DFT results

Formula, Symmetry, System, Method, Bader charge of the As atom (defect charge +1) [e]
rutile SnO2, P42/mnm, As on Sn's site, r²SCAN, 2.80